Simulation summary

Formula & Symmetry & Functional & Remark & Highest-frequency Γ mode without LO–TO splitting [cm^-1] \\
\hline
ZrHfSr$_2$O$_6$ & I4/m & SevenNet-0 (machine-learned potential) & without LO-TO splitting & 786 \\